First-principles data

* SnZr3STe7 in No. 156, -3.6% biaxial strain in the (0001) plane: MS2 D(E) averaged from about 0.4 eV below to about 0.4 eV above EF 0.368 states/eV per atom
* MgYAgAu in I4/mmm: HSE06 hybrid DFT D(E) averaged from about 0.4 eV below to about 0.4 eV above EF 0.441 states/eV per atom, ω_max(Γ) of the simulation cell 214.7 1/cm, ΔH_mix relative to MgYAu2 (P4/mmm) and MgYAg2 (P4/mmm) -11.17 meV per atom
* HfAgGa in No. 38: MS-B86bl D(E) averaged from about 0.4 eV below to about 0.4 eV above EF 0.521 states/eV per atom
* Mg3Hf3Cu3Zn2In in No. 44: DFT (PBEsol) D(E) averaged from about 0.4 eV below to about 0.4 eV above EF 0.364 states/eV per atom, VRH shear modulus G 46.26 GPa, modulus of elasticity (Hill average) 120.5 GPa, ω_max(Γ) of the simulation cell 284.0 1/cm, ΔH_mix relative to MgHfCuZn (F-43m) and MgHfCuIn (F-43m) -0.701 meV per atom, Poisson's ratio νH in the Hill approximation 0.302
* Ti8Mo2CoNi in No. 139: DFT (PBEsol) D(E) averaged from about 0.4 eV below to about 0.4 eV above EF 1.370 states/eV per atom
* ZrTi2CuIn2 in No. 139: DFT (PBEsol) D(E) averaged from about 0.4 eV below to about 0.4 eV above EF 0.944 states/eV per atom, VRH shear modulus G 52.21 GPa, modulus of elasticity (Hill average) 136.0 GPa, single-crystal elastic constant C11 170.2 GPa, single-crystal elastic constant C12 78.37 GPa, single-crystal elastic constant C13 92.07 GPa
* TiAl in No. 62: HSE06 hybrid DFT D(E) averaged from about 0.4 eV below to about 0.4 eV above EF 0.415 states/eV per atom
* BaLaS2 in C2/m: DFT (PBEsol) D(E) averaged from about 0.4 eV below to about 0.4 eV above EF 0.413 states/eV per atom, ω_max(Γ) of the simulation cell 245.1 1/cm